First-principles data

r2SCAN+rVV10 predicts that C7H9FN2O2 (P-1, No. 2) has a hole effective mass at 30° from [1−10] of 8.1 m₀ and a hole effective mass at 6° from [110] of 10 m₀.

r²SCAN gives Bi2SmLi3S6 (C2/m, No. 12) a m_h at 11° to [100] of 0.25 m₀, a hole mass 11° off the ab-plane normal of 0.92 m₀ and an effective mass of holes in the b direction of 1.2 m₀.

r²SCAN predicts that IrRuCa2O6 (C2/m, No. 12) has an effective mass of holes in the b direction of 1.7 m₀ and a m* of holes at 22° from the c-axis of 11 m₀.

r2SCAN+rVV10 predicts that C15H22O3 (P1, No. 1) has an effective mass of holes at 14° to the b-axis of 2.9 m₀, a m_h at 14° to [100] of 6.1 m₀ and a hole mass 6° off the ab-plane normal of 14 m₀.

r²SCAN predicts that KRb2Cs3F6 (C2/m, No. 12) has a m_h* along [10−1] of 3.1 m₀, an effective mass of holes in the b direction of 7.2 m₀ and a m_h* along [101] of 8.2 m₀.

r²SCAN gives LiCoS2 (P-3m1) a hole eff. mass (ab plane) of 1.3 m₀ and an effective mass of holes in the c direction of 2.2 m₀.

r2SCAN+U+rVV10 gives CrTl2KBr6 (R-3, No. 148) a hole eff. mass (ab plane) of 1.4 m₀ and an effective mass of holes in the c direction of 2.5 m₀.

r2SCAN+rVV10 predicts that Cd2Rb3Br7 (I4/mmm, No. 139) has a hole eff. mass (ab plane) of 2.3 m₀ and an effective mass of holes in the c direction of 12 m₀.

r2SCAN+rVV10 predicts that TaTlRb2S4 (I-4, No. 82) has a hole eff. mass (ab plane) of 3.2 m₀ and an effective mass of holes in the c direction of 2.9 m₀.

r2SCAN+rVV10 predicts that PS2 (C2) has an effective mass of holes in the b direction of 0.68 m₀, a m_h at 9° to [100] of 1.2 m₀ and a hole mass 9° off the ab-plane normal of 7.5 m₀.

r2SCAN+rVV10 gives C5H3CuIN3S (P21/c) an effective mass of holes in the b direction of 2.6 m₀ and an effective mass of holes in the c direction of 3.9 m₀.

r²SCAN gives Na3AlS3O12 (R-3, No. 148) a hole eff. mass (ab plane) of 11 m₀ and an effective mass of holes in the c direction of 22 m₀.